Simulation summary

Compound & Space group & Case & Method & Result \\
\hline
Cs3SnGe2Cl9 & P-3m1 & 119Sn Mössbauer spectrum & r2SCAN+rVV10 & Sn Mössbauer shift δ (w.r.t. CaSnO$_{3}$ or SnO$_{2}$) 4.14 mm/s; quadrupolar splitting for Sn 0.01 mm/s; electric field gradient (EFG) V$_{zz}$ at tin nuclei -0.165 ×10²¹ V/m²; quadrupole asymmetry parameter for tin 0.00 \\
SnGe$_{2}$As$_{3}$ & C2/m, #12 & 119Sn Mössbauer spectrum & r2SCAN+rVV10 & Sn Mössbauer shift δ (w.r.t. CaSnO$_{3}$ or SnO$_{2}$) 1.89 mm/s; quadrupolar splitting for Sn 0.49 mm/s; electric field gradient (EFG) V$_{zz}$ at tin nuclei -5.31 ×10²¹ V/m²; quadrupole asymmetry parameter for tin 0.82 \\
HfTiSn & P4/nmm, #129 & 119Sn Mössbauer spectrum & DFT-r2SCAN & Sn Mössbauer shift δ (w.r.t. CaSnO$_{3}$ or SnO$_{2}$) 1.60 mm/s \\
SnGeMoO$_{6}$ & P4$_{2}$nm, #102 & 119Sn Mössbauer spectrum & DFT-r2SCAN & Sn Mössbauer shift δ (w.r.t. CaSnO$_{3}$ or SnO$_{2}$) 0.17 mm/s; quadrupolar splitting for Sn -0.48 mm/s; electric field gradient (EFG) V$_{zz}$ at tin nuclei 5.78 ×10²¹ V/m²; quadrupole asymmetry parameter for tin 0.18 \\
Mg30CoSnO32 & P4/mmm & 119Sn Mössbauer spectrum & DFT-r2SCAN & Sn Mössbauer shift δ (w.r.t. CaSnO$_{3}$ or SnO$_{2}$) 4.16 mm/s; quadrupolar splitting for Sn 0.04 mm/s; electric field gradient (EFG) V$_{zz}$ at tin nuclei -0.47 ×10²¹ V/m²; quadrupole asymmetry parameter for tin 0.71 \\
BaYSn$_{2}$ & P4/mmm, #123 & 119Sn Mössbauer spectrum & DFT-r2SCAN & Sn Mössbauer shift δ (w.r.t. CaSnO$_{3}$ or SnO$_{2}$) 2.06 mm/s; quadrupolar splitting for Sn -0.75 mm/s; electric field gradient (EFG) V$_{zz}$ at tin nuclei 9.10 ×10²¹ V/m²; quadrupole asymmetry parameter for tin 0.00 \\
ScNiPdSn & F$\bar{4}$3m, #216 & 119Sn Mössbauer spectrum & DFT-r2SCAN & Sn Mössbauer shift δ (w.r.t. CaSnO$_{3}$ or SnO$_{2}$) 1.36 mm/s; quadrupolar splitting for Sn 0.00 mm/s \\
ZrIrSn & P$\bar{6}$2m, #189 & 119Sn Mössbauer spectrum & DFT-r2SCAN & Sn Mössbauer shift δ (w.r.t. CaSnO$_{3}$ or SnO$_{2}$) 1.41 mm/s; quadrupolar splitting for Sn 0.28 mm/s; electric field gradient (EFG) V$_{zz}$ at tin nuclei -3.38 ×10²¹ V/m²; quadrupole asymmetry parameter for tin 0.07 \\
ScMn$_{2}$Sn$_{2}$ & I4/mmm, #139 & 119Sn Mössbauer spectrum & DFT-r2SCAN & Sn Mössbauer shift δ (w.r.t. CaSnO$_{3}$ or SnO$_{2}$) 1.67 mm/s; quadrupolar splitting for Sn -0.67 mm/s; electric field gradient (EFG) V$_{zz}$ at tin nuclei 8.05 ×10²¹ V/m²; quadrupole asymmetry parameter for tin 0.00 \\
Ag$_{3}$Sc$_{3}$SnSe$_{8}$ & R$\bar{3}$m, #166 & 119Sn Mössbauer spectrum & DFT-r2SCAN & Sn Mössbauer shift δ (w.r.t. CaSnO$_{3}$ or SnO$_{2}$) 1.43 mm/s; quadrupolar splitting for Sn 0.24 mm/s; electric field gradient (EFG) V$_{zz}$ at tin nuclei -2.91 ×10²¹ V/m²; quadrupole asymmetry parameter for tin 0.00 \\
K$_{2}$CaSn$_{2}$S$_{4}$ & C2/m, #12 & 119Sn Mössbauer spectrum & r2SCAN+rVV10 & Sn Mössbauer shift δ (w.r.t. CaSnO$_{3}$ or SnO$_{2}$) 2.81 mm/s; quadrupolar splitting for Sn 1.49 mm/s; electric field gradient (EFG) V$_{zz}$ at tin nuclei -17.8 ×10²¹ V/m²; quadrupole asymmetry parameter for tin 0.22 \\
CaAuSn & Imm2, #44 & 119Sn Mössbauer spectrum & DFT-r2SCAN & Sn Mössbauer shift δ (w.r.t. CaSnO$_{3}$ or SnO$_{2}$) 1.85 mm/s; quadrupolar splitting for Sn -1.15 mm/s; electric field gradient (EFG) V$_{zz}$ at tin nuclei 13.9 ×10²¹ V/m²; quadrupole asymmetry parameter for tin 0.02 \\
SnBiAs$_{2}$ & R3m, #160 & 119Sn Mössbauer spectrum & r2SCAN+rVV10 & Sn Mössbauer shift δ (w.r.t. CaSnO$_{3}$ or SnO$_{2}$) 2.52 mm/s \\
K$_{2}$AgSnCl$_{8}$ & P$\bar{1}$, #2 & 119Sn Mössbauer spectrum & r2SCAN+rVV10 & Sn Mössbauer shift δ (w.r.t. CaSnO$_{3}$ or SnO$_{2}$) 0.69 mm/s; quadrupolar splitting for Sn -0.56 mm/s; electric field gradient (EFG) V$_{zz}$ at tin nuclei 6.66 ×10²¹ V/m²; quadrupole asymmetry parameter for tin 0.30 \\
Rb3SnBiSb2 & Cm & 119Sn Mössbauer spectrum & r2SCAN+rVV10 & Sn Mössbauer shift δ (w.r.t. CaSnO$_{3}$ or SnO$_{2}$) 2.41 mm/s; quadrupolar splitting for Sn 1.24 mm/s; electric field gradient (EFG) V$_{zz}$ at tin nuclei -14.7 ×10²¹ V/m²; quadrupole asymmetry parameter for tin 0.35 \\
Ni$_{2}$SnTe$_{3}$ & P$\bar{3}$m1, #164 & 119Sn Mössbauer spectrum & r2SCAN+rVV10 & Sn Mössbauer shift δ (w.r.t. CaSnO$_{3}$ or SnO$_{2}$) 2.78 mm/s; quadrupolar splitting for Sn -0.35 mm/s; electric field gradient (EFG) V$_{zz}$ at tin nuclei 4.23 ×10²¹ V/m²; quadrupole asymmetry parameter for tin 0.00 \\